Calculated properties

At the r²SCAN+rVV10 shifted to the HSE06 gap level, triclinic (CH3NH3)2AgRuCl6 in P-1 shows a calculated absorption onset relative to the band gap of 0.06 eV, a direct absorption edge (α = 10 μm⁻¹) of 2.94 eV, a direct optical absorption coefficient α at λ = 589 nm of 0.00 per μm and an ideal solar conversion efficiency of a 0.5 micron thick PV cell without phonon-assisted absorption of 10.5 %.

According to r²SCAN shifted to the HSE06 gap, orthorhombic ordered Na0.5Li0.5TbSe2 in Imma (remark: 4f levels left out) has a calculated absorption onset relative to the band gap of 0.75 eV, a direct absorption edge (α = 10 μm⁻¹) of 3.45 eV, a direct optical absorption coefficient α at λ = 589 nm of 0.00 per μm and an ideal solar conversion efficiency of a 0.5 micron thick PV cell without phonon-assisted absorption of 5.7 %.